Calculated properties

r²SCAN gives orthorhombic ordered Ga₀.₇₅Al₀.₂₅P₀.₇₅Sb₀.₂₅ (space group Amm2) a calculated largest eigenvalue gap in the neighborhood of the Fermi level of 0.465 eV and a calculated energy gap between occupied and unoccupied states of 0.465 eV.
PBEsol predicts that the (010) surface of monoclinic Sc₆PtSe₅ (space group C2/m) (17.2 Å film) has a workfunction of 3.1 eV.
vdW-DF3-opt1 predicts that tetragonal Au₂Ag₃ (space group I4/mmm) has an average DOS within approximately ±0.4 eV of the Fermi level of 0.250 states/eV per atom.
HSE06 predicts that a hydrogen dopant on an oxygen site (next to 1 Ru) in layered perovskite SRO214 (1 in 20) (remark: doubtful: it includes the strain energy of another functional's geometry) has a substitution energy of 2.5 eV.
r²SCAN predicts that the (001) surface of orthorhombic HfZr₂ (space group Cmcm) (10.1 Å film) has a workfunction of 4.3 eV.
HSE12s predicts that a neutral N interstitial in TiMoAl6 (space group P4/mmm) (32-atom cell) has an average DOS within approximately ±0.4 eV of the Fermi level of 0.173 states/eV per atom.
LAK predicts that a neutral calcium-on-magnesium antisite defect (4-fold site) in trigonal CaMg₂AsSb (space group P3m1) (45-atom cell, from the pure elements) (remark: doubtful: it includes the strain energy of another functional's geometry) has a formation energy of -0.1 eV.
SOGGA gives tetragonal ordered Zr₀.₅Ti₀.₅GeTe (space group P4mm) an atomic volume of 20 Å3/atom.
Measurements on SnS (orthorhombic) find a refractive index of 3.6 (single crystal, infrared, extrapolated to zero wavelength, excluding lattice and free-carrier parts, infrared reflection). rev-vdW-DF2 predicts that monoclinic stannous sulfide (space group P2₁/m) has an onset energy of strong light absorption (abs. coeff. 10/μm) of 1.223 eV, a reflectivity at 589 nm of 53.61 %, a n(589 nm) of 4.931, an extinction coefficient k at 589 nm of 2.709, a n(193 nm) of 1.030 and an extinction coefficient k at 193 nm of 1.985.
HSE06 gives a neutral phosphorus vacancy in hexagonal SrAl₂P₂ (space group P6₃/mmc) (40-atom cell) (remark: doubtful) a total magnetization of the cell of 0.500 Bohr magnetons and a largest atomic spin magnetic moment of 0.024 Bohr magnetons.
vdW-DF2 gives hexagonal LaYNi₄Sn₂ (space group P6̄m2) (remark: doubtful: it includes the strain energy of another functional's geometry) a formation energy of -0.4 eV atom⁻¹.
HSE06 predicts that a copper dopant on a zinc site (site 1 of 7) in rhombohedral ordered Mg₀.₁₂₅Zn₀.₈₇₅O (space group R3m) (1 in 21) has a calculated largest eigenvalue gap in the neighborhood of the Fermi level of 2.303 eV, a calculated energy gap between occupied and unoccupied states of 2.303 eV, a total magnetization of the cell of 1 Bohr magnetons and a largest atomic spin magnetic moment of 0.771 Bohr magnetons.
r²SCAN predicts that Pd13Cu3 (space group Amm2) has a lattice parameter along the a axis of 7.679 Å, a unit-cell edge length b of 7.728 Å and a c of 7.739 Å.
r²SCAN predicts that neutral interstitial germanium in hexagonal Sn₆GeO₈ (space group P6₃mc) (30-atom cell) has a maximum host-atom displacement Δr_max of 0.046 Å.
r²SCAN gives the neutral nitrogen interstitial in tetragonal Ru₅CoAl₆ (space group P4/mmm) (24-atom cell) a maximum host-atom displacement Δr_max of 0.318 Å.
PBEsol gives a neutral indium-on-yttrium antisite defect in trigonal Y₃AgIn₅ (space group P31m) (27-atom cell) an average DOS within approximately ±0.4 eV of the Fermi level of 0.464 states/eV per atom.